Task: estimate the DFT-PBEsol result for an In-on-Zn substitution in Nb₃Ir₄Zn in No. 123 (1 in 4).
Answer: density of states within about 0.4 eV of the Fermi energy 0.762 states/eV per atom

Task: estimate the vdW-DF-C09 result for the neutral Au self-interstitial in Au₂Zn₃Sn₂ in No. 194 (42-atom cell) (remark: doubtful: a label or description may not fit the structure that was computed).
Answer: density of states within about 0.4 eV of the Fermi energy 0.307 states/eV per atom

Q: What does DFT (LDA) give for Cd substituting for Al (site 1 of 3) in AgAl5 in P4/mmm (1 in 20)?
A: The density of states within about 0.4 eV of the Fermi energy is 0.388 states/eV per atom.

Task: estimate the DFT-PBEsol result for MnAu₉Ag₂ in No. 123 (remark: not the ground state).
Answer: density of states within about 0.4 eV of the Fermi energy 0.357 states/eV per atom, spin polarization near E_F -19.94 % and maximum local spin moment 4.166 Bohr magnetons

Q: What does r2SCAN+SOC give for a Bi-on-Al substitution in CsCl-type PdAl (1 in 16)?
A: The density of states within about 0.4 eV of the Fermi energy is 0.312 states/eV per atom.

Q: What does DFT-HSE06 give for Sr₄CdCuP₂As₂ in No. 8?
A: The density of states within about 0.4 eV of the Fermi energy is 0.259 states/eV per atom.

Task: estimate the DFT-r2SCAN result for a neutral Ti antisite on the Nb site in TiNb₂Ru₄Al in No. 166 (32-atom cell).
Answer: density of states within about 0.4 eV of the Fermi energy 0.432 states/eV per atom

Task: estimate the HSEsol result for Hf₂PdNiSi₄ in No. 6.
Answer: density of states within about 0.4 eV of the Fermi energy 0.365 states/eV per atom

Task: estimate the DFT-r2SCAN result for Ag substituting for Zn in MgZn2Al2 in I4/mmm (1 in 10).
Answer: density of states within about 0.4 eV of the Fermi energy 0.296 states/eV per atom

Q: What does r2SCAN+SOC give for Ca₃Au₂Zn₉ in No. 12?
A: The density of states within about 0.4 eV of the Fermi energy is 0.366 states/eV per atom.

Q: What does DFT-r2SCAN give for a Cd-on-In substitution (site 3 of 5) in Sr₃ScIn₁₂ in No. 123 (1 in 24)?
A: The density of states within about 0.4 eV of the Fermi energy is 0.450 states/eV per atom.

Q: What does DFT-HSE06 give for a Co-on-Ni substitution (6-fold site) in Ti₄Ni₇Ge₆ in No. 229 (1 in 14)?
A: The density of states within about 0.4 eV of the Fermi energy is 0.613 states/eV per atom.